First-principles data

According to transition-state theory with Eckart tunneling on PW6B95-D3(BJ)//ωB97X-D3(BJ), the gas-phase abstraction Ni(tmeda)Cl2 + H → Ni(tmeda)Cl + HCl (tmeda: tetramethylethylenediamine) (remark: not checked against measurements; in ωB97M-V at 300 °C it's limited by collisions, so only an upper bound; overstated, as the saddle lies below the reactants) has a log10 of the high-pressure-limit rate constant (cm³ molecule⁻¹ s⁻¹) at 100 °C of -8.7, a log10 of the high-pressure-limit rate constant (cm³ molecule⁻¹ s⁻¹) at 200 °C of -8.6, a log10 of the high-pressure-limit rate constant (cm³ molecule⁻¹ s⁻¹) at 300 °C of -8.6 and a log10 of the high-pressure-limit rate constant (cm³ molecule⁻¹ s⁻¹) at 400 °C of -8.5. At the HSE06 on r²SCAN+rVV10 geometries level, polar Pca2₁ HfO2 containing Mg on 3.12% of cation sites together with compensating O-site vacancies on 1.56% of O sites (+3% biaxially strained (111) film, disorder represented by a single Hf31MgO63 SQS, concerted polarization flip via Pbcm as the oxygens pass between cations from one side of their plane to the other) shows a theoretical energy gap (at the transition state) of 5.14 eV. According to HISS, an O vacancy near the Al2O3/4H-SiC(0001) interface (3.1 Å into the amorphous Al2O3 from interface 2, the C face, (000-1), of 4H-SiC against Al2O3, at a site bonded to 3 Al, Fermi level at the VBM of 4H-SiC, against O2 molecules) (remark: one site in one model; a lower structure may be missing; not checked against measurements) has an E^f (q = +2) of 2.64 eV. According to r²SCAN+rVV10, the reaction OH* + BuPO3H2 → O2P(OH)Bu* + H2O (BuPO3H2 = butylphosphonic acid) on a-SiO2 (4.1 OH/nm²) (lateral cell area: 1.45 nm²) (remark: this method missed its lab check on barriers; one patch of a glass that a learned potential made; the slab has a lower form) has an activation energy from the adsorbed state of 0.97 eV and a saddle-point energy relative to the isolated reactants of -0.66 eV. According to r2SCAN, interstitial C in β-Ga2O3 (space group C2/m) (charge +4, Cs symmetry, local vibrational mode: the 3rd highest of 4 found about its light atoms, mostly of atoms other than the defect's C) (remark: further local modes may be missing) has a squared amplitude of the normalised mass-weighted eigenvector on one O atom at a distance of 1.30 Å from the defect C of 0.35, a fractional contribution to the mode's kinetic energy from the larger contributor of 2 oxygen atoms 1.29 Å from the defect's carbon of 0.34 and a proportion of the vibrational mode's kinetic energy carried by an O neighbour 1.29 Å away from the C of the defect (lesser share of 2 such neighbours) of 0.31. At the RPBE on r²SCAN+rVV10 geometries level, isolated Bi atom on a suspended pristine 1H-WSe2 monolayer (remark: the same calculation in r2SCAN+rVV10 missed its lab check) shows a binding energy at the global-minimum site with respect to the free atom, positive if bound of -0.06 eV and a penetration transition-state energy vs. free atom of 7.15 eV. At the ωB97M-V//ωB97X-D3(BJ) level, the gas-phase dissociation SiEt(NMe2)⁺ → SiEt⁺ + NMe2 (remark: not checked against measurements) shows a dissociation energy at 0 K of 3.12 eV. According to r²SCAN ΔSCF on r²SCAN+rVV10 geometries, a Si atom (bonded to 4 I, and to O of the surface) of intact adsorbed SiI4 on a-Al2O3 (7.2 OH/nm²) (areal coverage of 0.90 per square nanometer) (remark: not checked against measurements; one small patch, and a learned potential made the glass; the surface is metastable, as it has a lower form; at best metastable, as a reacted form is lower) has a ΔEB(Si 2p3/2) relative to Si bound to 4 I in SiI4(g) of -1.69 eV, an initial-state contribution to the Si 2p3/2 core-level shift relative to Si bonded to 4 I in gas-phase SiI4 of -0.88 eV and a final-state effect on the Si 2p3/2 core-electron binding energy shift from Si bonded to 4 I in gaseous SiI4 of -0.81 eV. At the r²SCAN + transition-state theory with r²SCAN vibrations level, TiSi (space group Pnma, No. 62) (Ti-rich by 0.2 at.%) (remark: this method missed its lab check on diffusion in compounds; leaves out a mechanism that could be faster; uses lower magnetic states in which it wasn't relaxed; a lower path may exist) shows an Ea(Df.u., ∥ b, 300 °C) for net transport of whole formula units, non-tracer of 1.54 eV, a log10 Db of whole formula units (Db in cm²/s, net transport along b, not tracer) at 100 °C of -26.0, a log10 Db of whole formula units (Db in cm²/s, net transport along b, not tracer) at 300 °C of -18.7, a log10 Db of whole formula units (Db in cm²/s, net transport along b, not tracer) at 400 °C of -16.7, a D0,b(formula unit), net transport, not tracer of 7e-06 cm²/s and a b-axis activation volume for net diffusive transport of whole formula units (not tracer diffusion) of 0.30 atomic volumes. According to ωB97X-D3(BJ), gaseous MoCpF⁺ (quartet, cation of: (cyclopentadienyl)fluoromolybdenum) has a vibrational zero-point energy of 2.383 eV. At the B3LYP-D4/C-PCM with no outer waters level, aqueous [VO2F2]⁻ (tetrahedral, singlet) shows a highest harmonic frequency of 1008 cm^-1. According to ωB97M-V//ωB97X-D3(BJ), the HfCl(OH)2 + Cl⁺ + 2e⁻ channel in the electron ionization of gas-phase HfCl2(OH)2 (remark: not checked against measurements) has a thermochemical reaction threshold ΔE(0 K) of 18.33 eV. According to HISS, an Au_i center in monoclinic HfO2 (space group P2_1/c, No. 14) (net spin moment: 0 μB for charge +3, 1 μB for charge +2) (remark: one charge is never the lowest (negative U); this method missed its lab check) has a (+3/+2) triple donor level above the valence band of 2.72 eV and a (+3/+2) triple donor level below the conduction band of 3.86 eV. According to r²SCAN+rVV10, one Zn atom on free-standing monolayer 1H-MoSe2 with one Mo vacancy (remark: this method missed its lab check) has a binding energy at the global-minimum site with respect to the free atom, positive if bound of 3.30 eV, a penetration transition-state energy vs. free atom of -3.30 eV, an energy relative to bulk Zn at its deepest site of -1.61 eV, a transition-state energy for passing through the sheet, relative to bulk Zn of -1.61 eV, a ΔE at the most stable site, relative to an adatom on the defect-free sheet of -3.10 eV and an energy of the penetration transition state referenced to the adatom on the pristine sheet of -3.09 eV. According to r2SCAN, polar orthorhombic (Pca21) ZrO2 with Ga on 6.25% of the cation sites and Ta on 6.25% of the cation sites (zero pressure, single Zr28Ga2Ta2O64 SQS realization, uniform (no nucleation or domain walls) switching via Pbcm with through-plane O displacement past the cations) (remark: the same calculation in r2SCAN+rVV10 missed its lab check; real films switch at far lower fields) has an ideal coercive field from the steepest point of the switching energy profile, forward of 13.9 MV/cm and an Ec,int from the path's maximum slope, backward direction of 13.5 MV/cm. According to r2SCAN, the (P_Si + O_i) complex in 4H-SiC (4H polytype, charge +1, C1 symmetry, atom: the defect's O, with 1 C and 2 Si as neighbours) (remark: the defect has a further local mode, which wasn't calculated) has a highest single-atom vibrational wavenumber with all other atoms frozen of 1047 cm^-1, a single-atom vibrational frequency along the axis of intermediate stiffness with all other atoms frozen of 498 cm^-1 and an Einstein wavenumber along the softest principal axis (all other atoms fixed) of 267 cm^-1. At the ωB97M-V//ωB97X-D3(BJ) level, gaseous Sc(MeCp)3 (name: tris(methylcyclopentadienyl)scandium) shows an E(cation, optimized) − E(cation, neutral geometry) of -0.16 eV and a ΔE for anion relaxation from the neutral equilibrium structure of -0.19 eV. According to vdW-DF2, XeF2 adsorbed on a bare CoSi2(111) slab with a Si-Co-Si surface trilayer (coverage 0.91 per nm², reacted: split into Xe (unbound) and 2 × F (on Si), 2 Xe-F bonds opened) (remark: not checked against measurements) has a ΔE_ads, reactive, from the gas phase (exothermic < 0) of -6.48 eV. According to PBE0-D3(BJ), gaseous Sc(tBu)Cl2 has a d(Sc-C), centre to ligand of 2.123 Å, a d(Sc-Cl), centre to ligand of 2.311 Å, a partial charge on the central Sc from IAO population analysis of 1.28 e and a q_Bader(Sc), central atom of 1.91 e. At the r²SCAN + T-matrix and Boltzmann transport level, C on In's site in bixbyite In2O3 (space group Ia-3) (C2-symmetric In site, charge +1, C relaxed off the site, like an interstitial beside a vacancy, no free-carrier scattering, 1e20 defects/cm³) (remark: this method missed its lab check on dopants that give free carriers; the defect's scattering is probably a little low; rough, as an atom is too loosely held to be harmonic) shows a lattice contribution to thermal conductivity at room temperature including boundary scattering with Lb = 20 nm of 2.97 W m-1 K-1, a lattice contribution to thermal conductivity at room temperature including boundary scattering with Lb = 100 nm of 4.38 W m-1 K-1 and a lattice contribution to thermal conductivity at room temperature including boundary scattering with Lb = 1000 nm of 6.93 W m-1 K-1. At the PBEsol + Boltzmann transport with a constant mean free path level, In3Sr (space group P6_3/mmc, No. 194) (geometry optimized at the r²SCAN level) (remark: not checked against measurements) shows a [ρ(B) − ρ(0)]/ρ(0) (orbital, B ⊥ J, mean of three axes, Bλ = 100 T nm) of 3.5 %, a [ρ(B) − ρ(0)]/ρ(0) (orbital, B ⊥ J, mean of three axes, Bλ = 1000 T nm) of 80 %, a three-axis-averaged longitudinal orbital magnetoresistance at Bλ = 100 T·nm of 1.4 % and a three-axis-averaged longitudinal orbital magnetoresistance at Bλ = 1000 T·nm of 23 %. According to rev-vdW-DF2//r²SCAN+rVV10, an inhibitor layer of 1,2,4-triazole (bound by triazole → C2H3N3*) on clean Ru(0001) surface (lateral cell area: 1.57 nm²) (remark: r2SCAN+rVV10 missed its lab check on layers' densities and losses) has a reaction energy per added molecule from 0 to 0.6 per nm² of -3.25 eV, a reaction energy per added molecule from 0.6 to 1.3 per nm² of -2.97 eV, a reaction energy per added molecule from 1.3 to 1.9 per nm² of -2.80 eV, a reaction energy per added molecule from 1.9 to 2.5 per nm² of -2.99 eV, a reaction energy per added molecule from 2.5 to 3.2 per nm² of -2.71 eV and a reaction energy per added molecule from 3.2 to 3.8 per nm² of -2.68 eV. At the LAK with a full core hole on r²SCAN geometries level, an O atom (neighbours Zn at 1.94 Å (which has 4 O), In at 2.13 Å (6 O), In at 2.14 Å (6 O), Zn at 2.18 Å (5 O)) in amorphous In-Zn mixed oxide with a molar In-to-Zn ratio of 1:1 (undefected host, quenched structure no. 2, broadening width 1 eV, energies corrected to reproduce the experimental peak in ZnO) (remark: not checked against measurements; a learned potential made the glass) shows a σ_peak (O K-edge absorption, 1st of 2 peaks) of 0.75 Mb and an oxygen K-edge photoabsorption cross section at peak 2 of 2 of 0.93 Mb. According to LAK on r²SCAN geometries, a Zn atom (bonded to 4 O at 1.96 to 2.04 Å) in amorphous In-Ga-Zn-O (In:Ga:Zn = 3:1:2) (defect-free quenched configuration #4) (remark: such values missed their lab check; a learned potential made the glass) has a C_Q(⁶⁷Zn) of 17.3 MHz. At the r²SCAN+rVV10 level, the reaction HfCl4 → HfCl3* + Cl* on bare TiN(100) (1.16 nm² cell) (remark: not checked against measurements) shows a ΔEr for forming the adsorbed products from the non-interacting reactants of -2.14 eV. According to r2SCAN, an O atom (bonded to 4 In; 2.70 Å from the defect) at an O vacancy holding two H (charge +2; as one H on metal and a hydroxyl; the missing O was bonded to 1 In and 2 Ga; nearest metals In at 1.8 Å, Ga at 1.8 Å, Ga at 2.7 Å, Ga at 2.9 Å and Ga at 3.5 Å) in amorphous In-Ga mixed oxide with a molar In-to-Ga ratio of 3:1 (remark: not checked against measurements; a learned potential made the glass; without the cell's charged background, about 0.2 eV higher per unit of positive charge; with the core hole its sign may differ) has an initial-state chemical shift of the O 1s binding energy from its mean in the defect-free film of 0.16 eV and an initial-state ΔBE(O 1s) vs. the same atom without the defect of 0.19 eV. According to r²SCAN+rVV10, 4-atom Ag nucleus on a Mo(110) substrate (lowest-energy structure lying parallel to the surface) has a shortest Ag-Ag distance in the cluster of 2.86 Å, a d_min(Mo_surf) of 2.72 Å, a Σq_Bader over the cluster atoms of -0.88 e, a ms of the cluster (Hirshfeld, net) of 0.0 μ_B and a metal–support adhesion energy of the whole cluster, with the free cluster held in its adsorbed shape (positive if bound) of 8.33 eV. At the r²SCAN-D4/SMD//B3LYP-D4 level, hydrolytic Si–N scission by the acid H3O⁺(aq) in a Si(NH2)2F-NHSiH3 cluster representing silicon nitride (2 added explicit waters, c(etchant) = 1 mol/L, associative path instead of the lowest path located) (remark: this method missed its lab check; rough, as a constrained structure stands in for a saddle; ωB97M-V's Si-N barriers are far below those from measured etch rates) shows an effective activation Gibbs energy at 25 °C (maximum rise above the lowest preceding minimum, reactants included) of 52.6 kJ/mol. At the LC-ωPBE-D3(BJ)/SMD//B3LYP-D4 with no outer waters level, the aqueous conversion of [Ga(CH3N5)2(OH)2(H2O)2]⁺ (octahedral, singlet, ligand bound by 2 ring N, protonated at ring N ×2) to [Ga(CH3N5)2(OH)2(H2O)]⁺ (trigonal bipyramidal, singlet, ligand bound by 2 ring N, protonated at ring N ×2) (balanced by liquid water; ligand, in any protonation state: 5-aminotetrazolate) (remark: not checked against measurements) shows a standard free energy change ΔG° at 25 °C of -10.7 kJ/mol. At the r²SCAN+rVV10 level, the band of the Si-H stretch of SiH bonded to three Si (2 modes per cell) at the reacting site after the step SiH2Cl* → SiH* + HCl(g) (at two bonded surface atoms (Si-SiH2Cl and Si-H)) on otherwise H-covered Si(110) (1.3 nm² cell) (remark: the product may have lower forms) shows an ω_harm (intensity-weighted mean) of 2149 cm^-1, a band position with Morse anharmonic correction of 2069 cm^-1 and a harmonic frequency of the deuterated isotopologue (D replacing H) of 1545 cm^-1. At the PBEsol level, a step kink (step edge ∥ [011]) on the (100) surface of Ag (space group Fm-3m, No. 225) (non-reconstructed (29 -5 3) vicinal model, 11.5 Å between kinks, 10.4 Å terraces, Ag site with CN = 6 for r_cut = 3.44 Å) shows an outward relaxation perpendicular to the vicinal surface relative to the bulk-terminated position of -0.15 Å, an average bond length change relative to bulk of -2.6 % and an εd − EF (occupied states only) of -3.99 eV. At the PBE0-D3(BJ)/SMD//B3LYP-D4 with 12 explicit outer waters level, the loss of H⁺ from [Ga(C3H2O4)(H2O)4]⁺ to give [Ga(C3H2O4)(OH)(H2O)3] in water (ligand, in any protonation state: malonate) (remark: the same calculation in ωB97M-V/SMD missed its lab check; the method's mean absolute error on like measurements is 2.2 log units) shows a pK_a at 25 °C of 4.5.